DFT results

Sr$_2$Zn$_3$In$_4$Ga (space group P$\bar{4}$m2)
functional: r2SCAN
mean Bader basin volume (Sr): 20.7 Å³
mean Bader basin volume (Zn): 21.6 Å³
mean Bader basin volume (In): 27.7 Å³
mean Bader basin volume (Ga): 23.2 Å³

SiSeS (space group C2/m)
functional: r2SCAN+rVV10
mean Bader basin volume (Si): 7.0 Å³
mean Bader basin volume (Se): 37.5 Å³
mean Bader basin volume (S): 34.4 Å³

La4Pd3Au (space group Pmm2)
functional: r2SCAN
mean Bader basin volume (La): 23.6 Å³
mean Bader basin volume (Pd): 28.2 Å³
mean Bader basin volume (Au): 30.7 Å³

CdBi$_2$ (space group Pnnm)
functional: r2SCAN+rVV10
mean Bader basin volume (Cd): 22.7 Å³
mean Bader basin volume (Bi): 34.4 Å³

La4AuIn (space group P21/m)
functional: r2SCAN
mean Bader basin volume (La): 28.3 Å³
mean Bader basin volume (Au): 37.1 Å³
mean Bader basin volume (In): 39.7 Å³

MgZr$_2$Ag (space group P4mm)
functional: r2SCAN
mean Bader basin volume (Mg): 9.4 Å³
mean Bader basin volume (Zr): 23.0 Å³
mean Bader basin volume (Ag): 28.2 Å³

SrPdO$_2$ (space group Cmcm)
functional: r2SCAN
mean Bader basin volume (Sr): 17.6 Å³
mean Bader basin volume (Pd): 17.7 Å³
mean Bader basin volume (O): 14.0 Å³

In (space group I4/mmm)
functional: r2SCAN
mean Bader basin volume (In): 26.3 Å³

RbCaBr$_3$ (space group Pnma)
functional: r2SCAN+rVV10
mean Bader basin volume (Rb): 29.1 Å³
mean Bader basin volume (Ca): 13.5 Å³
mean Bader basin volume (Br): 42.4 Å³

Pd$_7$AgP$_2$ (space group I4/mmm)
functional: r2SCAN
mean Bader basin volume (Pd): 16.0 Å³
mean Bader basin volume (Ag): 15.5 Å³
mean Bader basin volume (P): 12.6 Å³

Sc$_4$RhIr$_3$ (space group I4/mmm)
functional: r2SCAN
mean Bader basin volume (Sc): 9.6 Å³
mean Bader basin volume (Rh): 21.4 Å³
mean Bader basin volume (Ir): 24.3 Å³

SrMo$_2$O$_4$(PO$_4$)$_2$ (space group P2$_1$/c)
functional: r2SCAN
mean Bader basin volume (Sr): 17.8 Å³
mean Bader basin volume (Mo): 8.9 Å³
mean Bader basin volume (P): 2.7 Å³
mean Bader basin volume (O): 15.3 Å³

Li2ZrF6 (space group P21/c)
functional: r2SCAN
mean Bader basin volume (Li): 3.0 Å³
mean Bader basin volume (Zr): 9.3 Å³
mean Bader basin volume (F): 13.3 Å³

C$_{10}$H$_{10}$F$_6$N$_2$PPd (space group P$\bar{1}$)
functional: r2SCAN+rVV10
mean Bader basin volume (N): 16.2 Å³
mean Bader basin volume (H): 5.6 Å³
mean Bader basin volume (Pd): 18.1 Å³
mean Bader basin volume (C): 9.5 Å³
mean Bader basin volume (P): 2.1 Å³
mean Bader basin volume (F): 14.6 Å³

Pd2Pt6Zn (space group P42/mnm)
functional: r2SCAN
mean Bader basin volume (Pd): 14.0 Å³
mean Bader basin volume (Pt): 16.1 Å³
mean Bader basin volume (Zn): 10.0 Å³

AgTa$_4$S$_8$ (space group Pm)
functional: r2SCAN+rVV10
mean Bader basin volume (Ag): 21.7 Å³
mean Bader basin volume (Ta): 12.7 Å³
mean Bader basin volume (S): 22.7 Å³